Formula & Theory & Result \\
\hline
Fm-3m Rh(111) on F-43m ZnSe(111)A & r²SCAN+rVV10 & minimum interfacial distance 2.32 Å; interface dipole -0.21 eV \\
P42/mnm RuO2(100) on P21/c Ba2TiO4(10-1) & r²SCAN+rVV10 & minimum interfacial distance 1.87 Å; interface dipole 2.07 eV \\
V3Si(110)/AgGaSe2(110) interface & r²SCAN+rVV10 & minimum interfacial distance 2.42 Å; interface dipole -1.14 eV \\
ZnSiAs2(100)/ZnSnP2(100) interface, lattice match 3 & r²SCAN+rVV10 & minimum distance across the interface 2.32 Å \\